First-principles data

HSE06 run on LiGaTeS (space group Pna2₁, orthorhombic) finished: theoretical smallest direct band-gap energy E_g,dir = 3.10 eV
the bands' velocities (r2SCAN, with PBEsol's spin-orbit correction) run on Ta₂W₅ intermetallic (space group R3̄m, rhombohedral) finished: r²SCAN intraband plasma frequency with spin-orbit coupling correction, if any = 5.82 eV